Calculated properties

Pb2HfTiO6 in Pmm2 by PBE (remark: doubtful) -> electron effective mass m* 1.12 m₀